Computed values

We ran r2SCAN on WC-type niobium nitride (sheared by +4.5% between the [0001] and [11-20] axes) and found that its near-Fermi-level density of states (DOS, window half-width ≈ 0.2 eV) is 0.096 states/eV per atom, its energy difference ΔE with respect to the unstrained lattice is 15.58 meV atom⁻¹ and its σ_shear is 10.15 GPa.

When Pb2IrBiO6 (R-3, #148) is calculated with LDA, the near-Fermi-level density of states (DOS, window half-width ≈ 0.2 eV) is 0.506 states/eV per atom.

We ran r2SCAN on Ni4InSn2Sb (I4/mmm) and found that its near-Fermi-level density of states (DOS, window half-width ≈ 0.2 eV) is 0.619 states/eV per atom.

When HfNb2Cu (P4/mmm, #123) (fixed HfZr2Cu cell) is calculated with MS-PBEl, the near-Fermi-level density of states (DOS, window half-width ≈ 0.2 eV) is 1.100 states/eV per atom and the mean magnitude of the group velocity on the Fermi surface is 3.001 10⁵ m/s.

When WTi2Se6 (P-31m, #162) is calculated with PBEsol, the near-Fermi-level density of states (DOS, window half-width ≈ 0.2 eV) is 0.596 states/eV per atom, the spin polarisation of the electronic states near the Fermi level is -10.85 % and the largest atomic spin magnetic moment is 0.753 μ_B.

We ran OFR2 on TaCoNi2 (P4/mmm, #123) and found that its near-Fermi-level density of states (DOS, window half-width ≈ 0.2 eV) is 0.210 states/eV per atom and its mean magnitude of the group velocity on the Fermi surface is 3.217 10⁵ m/s.

When Ti2CoNi2Si4 (P-3m1, #164) is calculated with WC, the near-Fermi-level density of states (DOS, window half-width ≈ 0.2 eV) is 0.646 states/eV per atom.

We ran TM on YCoIn5 (P4/mmm, #123) and found that its near-Fermi-level density of states (DOS, window half-width ≈ 0.2 eV) is 0.340 states/eV per atom.

We ran PBEsol on Mn2HgS2Te (I-4m2, #119) (remark: not the ground state) and found that its near-Fermi-level density of states (DOS, window half-width ≈ 0.2 eV) is 0.388 states/eV per atom, its spin polarisation of the electronic states near the Fermi level is -34.41 % and its largest atomic spin magnetic moment is 4.194 μ_B.

When epsilon-Au3In (ε_biax = +2.25% in the (001) plane) is calculated with vdW-DF-cx, the near-Fermi-level density of states (DOS, window half-width ≈ 0.2 eV) is 0.323 states/eV per atom.

We ran optB88-vdW+U on CaRuAs (P4/nmm) (on the lattice of BaRuAs) and found that its near-Fermi-level density of states (DOS, window half-width ≈ 0.2 eV) is 0.678 states/eV per atom.

We ran revTPSS on TiTaCu5Pt (Pmm2, #25) and found that its near-Fermi-level density of states (DOS, window half-width ≈ 0.2 eV) is 0.700 states/eV per atom.

We ran PBEsol on Au2CuSb (P4/mmm, #123) and found that its near-Fermi-level density of states (DOS, window half-width ≈ 0.2 eV) is 0.354 states/eV per atom and its mean magnitude of the group velocity on the Fermi surface is 7.622 10⁵ m/s.

We ran r2SCAN+D3(BJ) on PdSnBi (R-3m) and found that its near-Fermi-level density of states (DOS, window half-width ≈ 0.2 eV) is 0.440 states/eV per atom.

When Ti2CoPd2Si4 (P-3m1) (-0.8% uniaxial strain along [11-20]) is calculated with HSE06, the near-Fermi-level density of states (DOS, window half-width ≈ 0.2 eV) is 0.465 states/eV per atom, the energy difference ΔE with respect to the unstrained lattice is 0.268 meV atom⁻¹ and the stress along the uniaxial loading direction (positive for tension) is -0.765 GPa.

When Cu4AgAl5 (P4/mmm) is calculated with PBEsol+D3(BJ), the near-Fermi-level density of states (DOS, window half-width ≈ 0.2 eV) is 0.324 states/eV per atom.